Calculated properties

At the DFT (r2SCAN) level, the vanadium tin silicide V₆SnSi in Pm3̄ shows a TC of 7.8 K, a mean-field critical temperature of 17 K, a ΘCW of 17 K and a spin-wave bandwidth of 85 meV.

At the DFT (r2SCAN) level, the bismuth cobalt rhodium oxide BiCoRhO₆ in P312 shows a TC of 163 K, a mean-field critical temperature of 220 K, a ΘCW of 220 K and a spin-wave bandwidth of 129 meV.